Simulation summary

GeSb2SeTe3, V_Se[0] center in a sheet, 28 atoms per supercell by DFT-LDA -> height between the outermost atoms 10.50 Å, mean outward shift of the defect site's first shell of neighbours -0.070 Å, largest shift of a host atom 0.199 Å
Au, (111) film, about 12 Å thick, with Al for the outermost Au by DFT (PBEsol) (remark: doubtful) -> height between the outermost atoms 9.234 Å
WSeTe, neutral Se vacancy in a sheet, 36-atom cell by DFT (PBEsol) -> height between the outermost atoms 3.965 Å, mean outward shift of the defect site's first shell of neighbours -0.092 Å, largest shift of a host atom 0.180 Å
bismuth telluride, Br_Te center (3-fold site) in a sheet, 16.7% Br substitution by DFT (PBEsol) -> height between the outermost atoms 7.210 Å, mean distance from the doped site to its 3 nearest neighbours 3.049 Å, change in area per atom 5.439 %
TaSn2S3Se3, V_Se[0] center (site 1 of 3) in a sheet, 27 atoms per supercell by DFT (PBE) -> height between the outermost atoms 3.537 Å, mean outward shift of the defect site's first shell of neighbours 0.051 Å, largest shift of a host atom 0.663 Å
gallium selenide, V_Se[0] center in a sheet, 36 atoms per supercell by DFT (PBEsol) -> height between the outermost atoms 5.088 Å, mean outward shift of the defect site's first shell of neighbours -0.291 Å, largest shift of a host atom 0.349 Å
ZrPI, V_Zr[0] center in a sheet, 36 atoms per supercell by DFT (PBEsol) -> height between the outermost atoms 3.356 Å, mean outward shift of the defect site's first shell of neighbours -0.725 Å, largest shift of a host atom 1.893 Å
ScTeCl, Si_Sc center in a sheet, 14.3% Si-doped, at an in-plane biaxial strain of +1% by DFT (PBEsol) -> height between the outermost atoms 3.197 Å, mean distance from the doped site to its 6 nearest neighbours 2.975 Å, change in area per atom 0.000 %
SnPtS2Se2, Bi substituting for Se in a sheet, 8.33% Bi by DFT (PBEsol) -> height between the outermost atoms 3.297 Å, mean distance from the doped site to its 3 nearest neighbours 2.832 Å, change in area per atom 0.644 %
NbWS2Te2, Ta substituting for Nb in a sheet, 25% Ta by r2SCAN meta-GGA -> height between the outermost atoms 3.379 Å, mean distance from the doped site to its 6 nearest neighbours 2.619 Å, change in area per atom -0.175 %
molybdenum diselenide, vanadium incorporated on the Mo sublattice in a sheet, 8.33% V substitution by r2SCAN meta-GGA -> height between the outermost atoms 3.320 Å, mean distance from the doped site to its 6 nearest neighbours 2.484 Å, change in area per atom -0.163 %
arsenic selenide, V_Se[0] center (site 2 of 3) in a sheet, 30 atoms per supercell by DFT (PBE) -> height between the outermost atoms 5.675 Å, mean outward shift of the defect site's first shell of neighbours -0.010 Å, largest shift of a host atom 0.121 Å
BiSb3SeTe5, V_Sb[0] center (site 2 of 3) in a sheet, 20 atoms per supercell by DFT (PBEsol) -> height between the outermost atoms 7.460 Å, mean outward shift of the defect site's first shell of neighbours -0.033 Å, largest shift of a host atom 1.456 Å
GeSb2STe3, Sb_S[0] center in a sheet, 28 atoms per supercell by DFT (PBEsol) -> height between the outermost atoms 10.76 Å, mean outward shift of the defect site's first shell of neighbours 0.106 Å, largest shift of a host atom 0.282 Å
BiInSe3, neutral Se vacancy (next to 3 Bi and 3 In) in a sheet, 35-atom cell by DFT (PBEsol) -> height between the outermost atoms 6.766 Å, mean outward shift of the defect site's first shell of neighbours -0.030 Å, largest shift of a host atom 0.271 Å
SrHfSe6, V_Se[0] center (13-fold site) in a sheet, 32 atoms per supercell by DFT (PBE) -> height between the outermost atoms 8.781 Å, mean outward shift of the defect site's first shell of neighbours -0.055 Å, largest shift of a host atom 0.291 Å